DFT results

When the aqueous cleavage of the Al-O bond of Al(OH)2(H2O)-OSi(OH)3 (a cluster model of a silicate of Al) by acetic acid (3 additional explicit H₂O, etchant at 1 mol L⁻¹, path starting with binding of the new group at the metal center) is calculated with ωB97M-V/SMD//B3LYP-D4 (remark: this method missed its lab check; the metal has fewer neighbors than in many solids, so may react far more easily than its film; the metal may hold too few waters; ωB97M-V's barriers on metals are below measured ones; forms with a further bridge, which can be much lower, were left out), the ΔG‡ component at 25 °C from the electronic energy in vacuum is 47.6 kJ mol⁻¹, the implicit solvation contribution to the free energy barrier at 25 °C is -1.2 kJ mol⁻¹, the zero-point correction to the Gibbs free energy barrier at 25 °C is -4.7 kJ mol⁻¹, the ΔH‡_thermal (25 °C, excl. ZPE) is -2.7 kJ mol⁻¹ and the entropic component of the activation free energy (−TΔS, 25 °C) is 4.2 kJ mol⁻¹.
When the aqueous cleavage of the Si-O bond of Si(OH)2-O in the ring Si(OH)2O(SiH2O) (a cluster model of strained SiO2) by acid hydrolysis with H3O⁺ (microsolvated by 3 extra waters, 1 mol/L etchant, associative route) is calculated with ωB97M-V/SMD//B3LYP-D4 (remark: this method missed its lab check; probably too high, as the hydronium must stay beside the bond), the ΔG‡ component at 25 °C from the electronic energy in vacuum is -38.8 kJ mol⁻¹, the implicit solvation contribution to the free energy barrier at 25 °C is 20.0 kJ mol⁻¹, the zero-point correction to the Gibbs free energy barrier at 25 °C is 8.1 kJ mol⁻¹, the ΔH‡_thermal (25 °C, excl. ZPE) is -6.8 kJ mol⁻¹ and the entropic component of the activation free energy (−TΔS, 25 °C) is 67.2 kJ mol⁻¹.
We ran ωB97M-V/SMD//B3LYP-D4 on the aqueous cleavage of the Si-N bond of Si(OH)3-NHSiH3 (a cluster model of silicon nitride) by H3PO4 (3 further explicit waters, etchant at 1 mol/L, associative path) (remark: this method missed its lab check; ωB97M-V's Si-N barriers are far below those from measured etch rates) and found that its ΔG‡ component at 25 °C from the electronic energy in vacuum is -66.8 kJ mol⁻¹, its implicit solvation contribution to the free energy barrier at 25 °C is 30.3 kJ mol⁻¹, its zero-point correction to the Gibbs free energy barrier at 25 °C is 17.4 kJ mol⁻¹, its ΔH‡_thermal (25 °C, excl. ZPE) is -6.5 kJ mol⁻¹ and its entropic component of the activation free energy (−TΔS, 25 °C) is 68.2 kJ mol⁻¹.
When Y–O bond cleavage in Y(OH)F(H<sub>2</sub>O)-OY(OH)<sub>2</sub>(H<sub>2</sub>O) (a cluster model of Y<sub>2</sub>O<sub>3</sub>) by HF together with H<sub>3</sub>O⁺ in aqueous solution (reactants plus 3 explicit H2O, preformed etchant complex conc. 1 M, incoming group attaches to the metal first) is calculated with ωB97M-V/SMD//B3LYP-D4 (remark: this method missed its lab check; rough, as its top isn't a saddle; the metal has fewer neighbors than in many solids, so may react far more easily than its film; the metal may hold too few waters; ωB97M-V's barriers on metals are below measured ones; forms with a further bridge, which can be much lower, were left out), the ΔG‡ component at 25 °C from the electronic energy in vacuum is 68.2 kJ mol⁻¹, the implicit solvation contribution to the free energy barrier at 25 °C is -26.2 kJ mol⁻¹, the zero-point correction to the Gibbs free energy barrier at 25 °C is 5.0 kJ mol⁻¹, the ΔH‡_thermal (25 °C, excl. ZPE) is -5.0 kJ mol⁻¹ and the entropic component of the activation free energy (−TΔS, 25 °C) is 11.1 kJ mol⁻¹.
When Si–O bond cleavage in Si(OH)<sub>3</sub>-OSi(OH)<sub>3</sub> (SiO<sub>2</sub> cluster model) by HF with acetic acid in aqueous solution (reactants plus 3 explicit H2O, preformed etchant complex conc. 1 M, associative mechanism) is calculated with ωB97M-V/SMD//B3LYP-D4 (remark: this method missed its lab check), the ΔG‡ component at 25 °C from the electronic energy in vacuum is -35.6 kJ mol⁻¹, the implicit solvation contribution to the free energy barrier at 25 °C is 2.3 kJ mol⁻¹, the zero-point correction to the Gibbs free energy barrier at 25 °C is 15.8 kJ mol⁻¹, the ΔH‡_thermal (25 °C, excl. ZPE) is -6.5 kJ mol⁻¹ and the entropic component of the activation free energy (−TΔS, 25 °C) is 72.8 kJ mol⁻¹.
When the aqueous cleavage of the Si-O bond of Si(NH2)2(OH)-OSiH3 (a cluster model of silicon oxynitride) by F⁻ (3 further explicit waters, etchant at 1 mol/L, associative path) is calculated with ωB97M-V/SMD//B3LYP-D4 (remark: this method missed its lab check), the ΔG‡ component at 25 °C from the electronic energy in vacuum is -75.5 kJ mol⁻¹, the implicit solvation contribution to the free energy barrier at 25 °C is 69.1 kJ mol⁻¹, the zero-point correction to the Gibbs free energy barrier at 25 °C is 12.4 kJ mol⁻¹, the ΔH‡_thermal (25 °C, excl. ZPE) is -5.7 kJ mol⁻¹ and the entropic component of the activation free energy (−TΔS, 25 °C) is 67.4 kJ mol⁻¹.
We ran ωB97M-V/SMD//B3LYP-D4 on the oxidative attack of H<sub>2</sub>O<sub>2</sub> on the Si–Si bond of SiH(SiH<sub>3</sub>)<sub>2</sub>–SiH<sub>3</sub> (a cluster representing silicon) in water (1 M etchant, +3 explicit H2O, multi-step oxidation) (remark: this method missed its lab check) and found that its ΔG‡ component at 25 °C from the electronic energy in vacuum is 72.1 kJ mol⁻¹, its implicit solvation contribution to the free energy barrier at 25 °C is 6.8 kJ mol⁻¹, its zero-point correction to the Gibbs free energy barrier at 25 °C is -2.0 kJ mol⁻¹, its ΔH‡_thermal (25 °C, excl. ZPE) is -2.8 kJ mol⁻¹ and its entropic component of the activation free energy (−TΔS, 25 °C) is 58.1 kJ mol⁻¹.
We ran ωB97M-V/SMD//B3LYP-D4 on the aqueous cleavage of the Ge-O bond of GeH(GeH3)2-OH (a cluster model of germanium) by F⁻ (microsolvated by 3 extra waters, 1 mol/L etchant, associative route) (remark: this method missed its lab check; rough, as its top isn't a saddle) and found that its ΔG‡ component at 25 °C from the electronic energy in vacuum is -7.8 kJ mol⁻¹, its implicit solvation contribution to the free energy barrier at 25 °C is 34.9 kJ mol⁻¹, its zero-point correction to the Gibbs free energy barrier at 25 °C is 2.6 kJ mol⁻¹, its ΔH‡_thermal (25 °C, excl. ZPE) is -0.9 kJ mol⁻¹ and its entropic component of the activation free energy (−TΔS, 25 °C) is 57.4 kJ mol⁻¹.
When Si–N bond rupture upon H<sub>3</sub>PO<sub>4</sub> attack on the silicon nitride model compound Si(NHSiH<sub>3</sub>)<sub>2</sub>(OH)-NHSiH<sub>3</sub> in aqueous media (microsolvated by 3 extra waters, 1 mol/L etchant, associative route) is calculated with ωB97M-V/SMD//B3LYP-D4 (remark: this method missed its lab check; the vibrations don't confirm a saddle; ωB97M-V's Si-N barriers are far below those from measured etch rates), the ΔG‡ component at 25 °C from the electronic energy in vacuum is -124.2 kJ mol⁻¹, the implicit solvation contribution to the free energy barrier at 25 °C is 85.5 kJ mol⁻¹, the zero-point correction to the Gibbs free energy barrier at 25 °C is 17.8 kJ mol⁻¹, the ΔH‡_thermal (25 °C, excl. ZPE) is -4.7 kJ mol⁻¹ and the entropic component of the activation free energy (−TΔS, 25 °C) is 68.7 kJ mol⁻¹.
We ran ωB97M-V/SMD//B3LYP-D4 on the aqueous cleavage of the Si-O bond of Si(OH)2-O in the ring Si(OH)2O(SiH2O)3 (a cluster model of SiO2) by acid hydrolysis with H3O⁺ (microsolvated by 3 extra waters, 1 mol/L etchant, associative route) (remark: this method missed its lab check; probably too high, as the hydronium must stay beside the bond) and found that its ΔG‡ component at 25 °C from the electronic energy in vacuum is -23.9 kJ mol⁻¹, its implicit solvation contribution to the free energy barrier at 25 °C is 44.1 kJ mol⁻¹, its zero-point correction to the Gibbs free energy barrier at 25 °C is 4.7 kJ mol⁻¹, its ΔH‡_thermal (25 °C, excl. ZPE) is -5.2 kJ mol⁻¹ and its entropic component of the activation free energy (−TΔS, 25 °C) is 69.1 kJ mol⁻¹.
We ran ωB97M-V/SMD//B3LYP-D4 on the aqueous cleavage of the Si-O bond of Si(OSiH3)2(CH3)-OSiH3 (a cluster model of a low-k organosilicate) by HCl (3 further explicit waters, etchant at 1 mol/L, its parts already together, direct path with no adduct) (remark: this method missed its lab check) and found that its ΔG‡ component at 25 °C from the electronic energy in vacuum is -37.0 kJ mol⁻¹, its implicit solvation contribution to the free energy barrier at 25 °C is 68.4 kJ mol⁻¹, its zero-point correction to the Gibbs free energy barrier at 25 °C is 4.8 kJ mol⁻¹, its ΔH‡_thermal (25 °C, excl. ZPE) is 4.2 kJ mol⁻¹ and its entropic component of the activation free energy (−TΔS, 25 °C) is 48.0 kJ mol⁻¹.
When the scission of the Si-N bond of Si(NH<sub>2</sub>)<sub>2</sub>F-NH<sub>2</sub> (a Si3N4 model cluster) by OH⁻ in aqueous solution (microsolvated by 3 extra waters, 1 mol/L etchant, associative route) is calculated with ωB97M-V/SMD//B3LYP-D4 (remark: this method missed its lab check; ωB97M-V's Si-N barriers are far below those from measured etch rates), the ΔG‡ component at 25 °C from the electronic energy in vacuum is -25.1 kJ mol⁻¹, the implicit solvation contribution to the free energy barrier at 25 °C is 11.7 kJ mol⁻¹, the zero-point correction to the Gibbs free energy barrier at 25 °C is 17.8 kJ mol⁻¹, the ΔH‡_thermal (25 °C, excl. ZPE) is -6.7 kJ mol⁻¹ and the entropic component of the activation free energy (−TΔS, 25 °C) is 66.1 kJ mol⁻¹.
When the aqueous cleavage of the V-O bond of VO(OH)2-OVO(OH)2 (a cluster model of V2O5) by HCl (3 further explicit waters, etchant at 1 mol/L, its parts already together, a path on which the metal first binds the new group) is calculated with ωB97M-V/SMD//B3LYP-D4 (remark: this method missed its lab check; the metal has fewer neighbors than in many solids, so may react far more easily than its film; the metal may hold too few waters; ωB97M-V's barriers on metals are below measured ones; forms with a further bridge, which can be much lower, were left out), the ΔG‡ component at 25 °C from the electronic energy in vacuum is -68.0 kJ mol⁻¹, the implicit solvation contribution to the free energy barrier at 25 °C is 76.8 kJ mol⁻¹, the zero-point correction to the Gibbs free energy barrier at 25 °C is -4.6 kJ mol⁻¹, the ΔH‡_thermal (25 °C, excl. ZPE) is 4.0 kJ mol⁻¹ and the entropic component of the activation free energy (−TΔS, 25 °C) is 46.4 kJ mol⁻¹.
When F⁻-induced Si–Ge bond scission in the SiGe model cluster SiH(GeH<sub>3</sub>)(OH)-GeH<sub>3</sub> in water (microsolvated by 3 extra waters, 1 mol/L etchant, associative route) is calculated with ωB97M-V/SMD//B3LYP-D4 (remark: this method missed its lab check; ωB97M-V's barriers for Ge and SiGe are far above those from measured etch rates), the ΔG‡ component at 25 °C from the electronic energy in vacuum is -103.4 kJ mol⁻¹, the implicit solvation contribution to the free energy barrier at 25 °C is 87.9 kJ mol⁻¹, the zero-point correction to the Gibbs free energy barrier at 25 °C is -3.9 kJ mol⁻¹, the ΔH‡_thermal (25 °C, excl. ZPE) is -1.9 kJ mol⁻¹ and the entropic component of the activation free energy (−TΔS, 25 °C) is 58.6 kJ mol⁻¹.
When the aqueous etch step in which acetic acid breaks the Si-O bond of the SiO<sub>2</sub> model cluster Si(OH)<sub>2</sub>F-OSi(OH)<sub>3</sub> (microsolvated by 3 extra waters, 1 mol/L etchant, associative route) is calculated with ωB97M-V/SMD//B3LYP-D4 (remark: this method missed its lab check), the ΔG‡ component at 25 °C from the electronic energy in vacuum is -7.3 kJ mol⁻¹, the implicit solvation contribution to the free energy barrier at 25 °C is 1.7 kJ mol⁻¹, the zero-point correction to the Gibbs free energy barrier at 25 °C is 13.0 kJ mol⁻¹, the ΔH‡_thermal (25 °C, excl. ZPE) is -4.5 kJ mol⁻¹ and the entropic component of the activation free energy (−TΔS, 25 °C) is 68.0 kJ mol⁻¹.
When the reaction of the OH⁻ anion with Si(OSiH<sub>3</sub>)<sub>2</sub>F–OSiH<sub>3</sub> (model compound for SiO<sub>2</sub>) that cleaves the Si–O linkage in water (microsolvated by 3 extra waters, 1 mol/L etchant, associative route) is calculated with ωB97M-V/SMD//B3LYP-D4 (remark: this method missed its lab check), the ΔG‡ component at 25 °C from the electronic energy in vacuum is 39.3 kJ mol⁻¹, the implicit solvation contribution to the free energy barrier at 25 °C is 12.8 kJ mol⁻¹, the zero-point correction to the Gibbs free energy barrier at 25 °C is -3.0 kJ mol⁻¹, the ΔH‡_thermal (25 °C, excl. ZPE) is -2.1 kJ mol⁻¹ and the entropic component of the activation free energy (−TΔS, 25 °C) is 3.3 kJ mol⁻¹.